First-principles data

Cs3HoY2Se6 [C2/m] / r2SCAN+rVV10 shifted to the HSE06 gap (remark: 4f levels left out) / absorption threshold for vertical transitions at α = 1 μm⁻¹: 3.37 eV / theoretical absorption onset relative to the band gap: 0.76 eV / absorption threshold for vertical transitions at α = 10 μm⁻¹: 3.46 eV / coefficient of direct absorption for 589 nm light: 0.00 per μm / ideal solar cell efficiency η (thickness L = 0.5 μm, direct absorption): 1.4 %
Ti2CoAl3 [P6_3/mmc] / r2SCAN+SOC / orbital moment μL of Ti for spins parallel to the c axis: -0.003 Bohr magnetons / orbital moment μL of Co for spins parallel to the c axis: 0.043 Bohr magnetons / orbital magnetic moment of titanium with spins along the a axis: -0.007 Bohr magnetons / orbital magnetic moment of cobalt with spins along the a axis: 0.038 Bohr magnetons
Nb2GeB [P63/mmc] / r2SCAN meta-GGA / ε1 at 633 nm: 9.1 / imaginary part of the dielectric function at 633 nm: 17
C12H14N2NiO8 [P-1] / r2SCAN+rVV10 / me*: 5.20 m₀
Y2Ag3SnTe6 [C2/m] / r2SCAN+rVV10 / average volume per atom: 29 Å^3/atom
C11H9CuN2O6P [P-1] / r2SCAN+rVV10 / hole mass along an axis tilted 17° from [111]: 35 m₀
Ta4W3Pd [Pmmm] / r2SCAN meta-GGA / width of the energy range where the principal components of Re ε differ in sign: 0.00 eV / mean imaginary dielectric constant ε₂ due to interband transitions at wavelengths of 800 to 2500 nm: 53
LaY3P4 [Cmmm] / r2SCAN meta-GGA / ε2 at 3 eV excluding the intraband (Drude) term: 8.9 / ε2 at 5 eV excluding the intraband (Drude) term: 8.9
Ba5PdAu2O [Cmc2_1] / r2SCAN meta-GGA / ⟨V_Bader⟩(Ba): 32.1 Å3 / ⟨V_Bader⟩(Pd): 41.6 Å3 / ⟨V_Bader⟩(Au): 46.5 Å3 / ⟨V_Bader⟩(O): 18.5 Å3
Eu5SiO4Cl6 [C2/c] / r2SCAN meta-GGA / theoretical band gap: 1.2 eV
Nb2GaC (niobium gallium carbide) [R-3m] / r2SCAN meta-GGA / K0: 176 GPa
Sc2InP [R-3m] / r2SCAN meta-GGA / average QTAIM charge of Sc: 1.56 e / average QTAIM charge of In: -1.21 e / average QTAIM charge of P: -1.91 e
Zr3MoMn8 [P1] / r2SCAN meta-GGA / average volume per atom: 16 Å^3/atom
Ni6GaGe [P4/mmm] / r2SCAN meta-GGA / reflectivity at 450 nm: 61 % / reflectivity at 550 nm: 70 % / reflectivity at 633 nm: 69 % / reflectivity at 650 nm: 70 %
Fr2KPdF6 [I4/mmm] / r2SCAN meta-GGA / electron effective mass mn* (density of states): 16 m₀ / effective density of states in the conduction band at 300 K: 1.7e+21 cm^-3 / energy offset of the next same-spin conduction band: 0.47 eV / valence band DOS mass: 23 m₀ / effective density of states at the valence band edge at 300 K: 2.8e+21 cm^-3 / splitting between the top valence band and the next same-spin band: 1.07 eV
TiMo3 [Immm] / r2SCAN meta-GGA / free-carrier plasma energy without interband screening: 6.17 eV / lowest unscreened intraband plasma energy over electric-field directions: 5.46 eV / lowest plasmon energy: 11.15 eV / plasmonic quality factor −ε1/ε2 at 633 nm: 0.11 / fraction of incident sunlight absorbed by an opaque specimen: 33 % / visible light transmission (VLT) through a 10 nm film: 14 %
RaAcAgTe3 [Cmcm] / r2SCAN+rVV10 / theoretical minimum direct energy gap: 1.83 eV / theoretical SOC-corrected band gap: 1.31 eV
BaRuSi [Cmcm] / r2SCAN+rVV10 (remark: elastically unstable) / elastic tensor component C11: 104 GPa / elastic tensor component C12: 2.5 GPa / elastic tensor component C13: 26.0 GPa / elastic tensor component C22: 17.2 GPa / elastic tensor component C23: 9.2 GPa / elastic tensor component C33: 116 GPa
Sc3Au2Zn [P-3m1] / r2SCAN meta-GGA / K0: 103 GPa
K2BaMo2O8 [R-3m] / r2SCAN meta-GGA / linear pressure coefficient of Eg: -5.5 meV/GPa / theoretical bandgap volume deformation potential αV: 0.22 eV / theoretical aV (lowest direct gap): -0.03 eV / bulk modulus (K): 39.2 GPa
C4H12Si [Pnma] / r2SCAN+rVV10 shifted to the HSE06 gap / RI (long-wavelength limit): 1.54 / electronic contribution to the dielectric constant: 2.36 / n at 589 nm: 1.55 / static electronic birefringence: 0.002 / Δn(589 nm): 0.002 / Abbe number: 58
perovskite InCrO3 / r2SCAN+U / me*: 0.36 m₀
Cs2Mg3ScF12 [R-3m] / r2SCAN meta-GGA / N(EF): 0.47 per eV per atom
C5H5AgClN5O4 [P-1] / r2SCAN+rVV10 / average QTAIM charge of Ag: 0.60 e / average QTAIM charge of C: 0.88 e / average QTAIM charge of O: -1.05 e / average QTAIM charge of N: -1.12 e / average QTAIM charge of H: 0.30 e / average QTAIM charge of Cl: 3.30 e